First-principles data

* La2Th (space group I4/mmm): r2SCAN meta-GGA average QTAIM atomic volume of La 33.7 Å³, average QTAIM atomic volume of Th 38.6 Å³
* AgHg2GaS4 (space group I-42m): r2SCAN meta-GGA elastic shear modulus 16.8 GPa, Young's modulus 46.3 GPa, Poisson ratio (ν) 0.38, mass density 6.19 g/cm³, bulk modulus of elasticity 62.6 GPa, universal anisotropy index (5G_V/GR + KV/KR − 6) 1.1